Computed values

Q: What does DFT (r2SCAN) give for orthorhombic BiCu$_5$La$_{12}$ (space group #71)?
A: The principal EFG component V$_{zz}$ at the Bi site is -25.2 ×10²¹ V/m², the EFG asymmetry (Bi) is 0.21, the Bi NQCC (absolute value) is 257 MHz and the max. NQR freq. (Bi) is 42.7 MHz.

Q: What does DFT (r2SCAN) give for trigonal GaLaGe (space group #156)?
A: The Bader volume averaged over La sites is 23.7 Å^3, the Bader volume averaged over Ga sites is 21.3 Å^3 and the Bader volume averaged over Ge sites is 26.1 Å^3.

Q: What does r²SCAN+U give for Ba2FeV2O9 (space group P21/m)?
A: The slope of ln(magnetic moment) vs. ln(volume) is 0.05 and the inverse volume compressibility is 51.6 GPa.

Task: estimate the DFT (r2SCAN) result for monoclinic Tl$_2$NaKO$_2$ (space group #8).
Answer: principal EFG component V$_{zz}$ at the K site -1.37 ×10²¹ V/m², EFG asymmetry (K) 0.22, K NQCC (absolute value) 2.00 MHz, max. NQR freq. (K) 1.01 MHz, principal EFG component V$_{zz}$ at the Na site 1.35 ×10²¹ V/m² and EFG asymmetry (Na) 0.07

Q: What does r²SCAN+rVV10 shifted to the HSE06 gap give for triclinic C$_{15}$H$_{13}$ClN$_4$O$_4$ (space group #2)?
A: The index of refraction at 42° to the a-axis for a wavelength of 589 nm is 1.54, the principal index of refraction at λ = 589 nm with vibration direction 22° from c is 1.88 and the 589 nm refractive index along an indicatrix axis inclined at 24° to b is 2.10.

Q: What does r²SCAN+rVV10 give for rhombohedral Bi$_4$La$_8$AsTe$_3$ (space group #166)?
A: The CIELAB lightness L* is 65, the CIE 1976 a* coordinate is -1, the CIELAB b* is -2 and the chroma (C*$_{ab}$) is 3.

Q: What does r²SCAN+rVV10 shifted to the HSE06 gap give for SnZnTl₂Cl₆ (space group P1, #1)?
A: The refractive index extrapolated to infinite wavelength is 2.01, the electronic contribution to the dielectric constant is 4.04, the refractive index at a wavelength of 589 nm is 2.09, the double refraction at long wavelengths is 0.071, the Δn(589 nm) is 0.093 and the Abbe coefficient is 18.

Q: What does DFT (r2SCAN) give for tetragonal Sn$_5$PdAs$_4$ (space group #139)?
A: The Pd 4d contribution to N(E$_F$) in states per eV per Pd atom is 0.20, the Sn 5s contribution to N(E$_F$) in states per eV per Sn atom is 0.14, the Sn 5p contribution to N(E$_F$) in states per eV per Sn atom is 0.30, the As 4s contribution to N(E$_F$) in states per eV per As atom is 0.034 and the As 4p contribution to N(E$_F$) in states per eV per As atom is 0.38.

Task: estimate the DFT (r2SCAN) result for hexagonal Zr$_4$SbAsP$_2$ (space group #187).
Answer: Zr 4d contribution to N(E$_F$) in states per eV per Zr atom 0.44, Sb 5s contribution to N(E$_F$) in states per eV per Sb atom 0.007, Sb 5p contribution to N(E$_F$) in states per eV per Sb atom 0.048, As 4s contribution to N(E$_F$) in states per eV per As atom 0.004, As 4p contribution to N(E$_F$) in states per eV per As atom 0.034 and P 3p contribution to N(E$_F$) in states per eV per P atom 0.026

Task: estimate the hybrid DFT (HSE06) result for Ni(OH)Cl (space group R3m).
Answer: largest absolute integrated magnetization in any Ni atomic sphere 1.70 μ_B and largest absolute integrated magnetization in any Cl atomic sphere 0.12 μ_B

Task: estimate the DFT (r2SCAN) result for monoclinic RuPtO$_4$ (space group #14).
Answer: effective mass of holes in a direction inclined at 9° to [101] 2.5 m_0, hole effective mass along the b axis 2.7 m_0 and effective mass of holes in a direction inclined at 9° to [10$\bar{1}$] 3.2 m_0

Q: What does r²SCAN+rVV10 give for SrInBi4 (space group Cmcm)?
A: The mean Bader charge on strontium atoms is 1.36 e, the mean Bader charge on indium atoms is -0.02 e and the mean Bader charge on bismuth atoms is -0.34 e.

Q: What does r²SCAN shifted to the HSE06 gap give for Li2AcAlO4 (space group I-42m)?
A: The real part of the refractive index at 589 nm with the electric field perpendicular to c is 1.82 and the refractive index n in the crystallographic c direction at λ = 589 nm is 1.85.

Q: What does DFT (r2SCAN) give for orthorhombic Y$_4$N$_3$F (space group #65)?
A: The plasma frequency is 4.39 eV, the rms electron group velocity at E$_F$ is 6.15 ×10⁵ m/s, the ρλ is 16.7 ×10⁻¹⁶ Ω m², the minimum plasma frequency is 3.91 eV, the largest principal plasma frequency is 4.88 eV and the product of resistivity and electron mean free path along the most favourable axis is 13.6 ×10⁻¹⁶ Ω m².

Task: estimate the hybrid DFT (HSE06) result for trigonal PuKF$_6$ (space group #163).
Answer: theoretical band-gap energy 3.84 eV

Q: What does DFT (r2SCAN) give for orthorhombic PdBaGe$_3$ (space group #63)?
A: The plasma frequency is 4.76 eV, the rms electron group velocity at E$_F$ is 7.61 ×10⁵ m/s, the ρλ is 18.0 ×10⁻¹⁶ Ω m², the minimum plasma frequency is 3.24 eV, the largest principal plasma frequency is 5.41 eV and the product of resistivity and electron mean free path along the most favourable axis is 14.6 ×10⁻¹⁶ Ω m².

Task: estimate the DFT (r2SCAN) result for NaAg3S2 (space group Fd-3m).
Answer: mean Bader charge on sodium atoms 0.86 e, mean Bader charge on silver atoms 0.31 e and mean Bader charge on sulfur atoms -0.89 e

Q: What does DFT (r2SCAN) give for Mg8Pd2Pt (space group Immm)?
A: The hyperbolic spectral bandwidth Δ(ħω) is 0.00 eV and the avg. Im ε$_{inter}$ for λ from 800 to 2500 nm is 49.

Task: estimate the DFT (r2SCAN) result for Cr₂TbSi₂ (space group I4/mmm, #139).
Answer: average volume per atom 17.0 Å³ per atom

Task: estimate the r²SCAN+U result for FeAlIrO6 (space group P-31c).
Answer: formation energy from the elements -1.71 eV atom⁻¹

Task: estimate the DFT (r2SCAN) result for trigonal TiNpBaO$_6$ (space group #163).
Answer: unsigned on-site spin magnetic moment (Np, w/ SOC) 0.93 μ_B and total spin magnetization with SOC 0.94 μB per formula unit

Task: estimate the DFT (r2SCAN) result for tetragonal Al$_4$Fe$_3$Mn (space group #123).
Answer: G-modulus 71.5 GPa, Young's modulus 181 GPa, ν 0.27, density ρ 5.26 g/cm3, inverse volume compressibility 130 GPa and universal anisotropy index A^U 3.3

Task: estimate the DFT (r2SCAN) result for tetragonal IrCoTi$_2$Li$_2$Si$_2$ (space group #115).
Answer: electron effective mass 1.80 m_0

Task: estimate the DFT (r2SCAN) result for tetragonal Al$_3$GaLa (space group #107).
Answer: DOS(E$_F$) 0.50 per eV per atom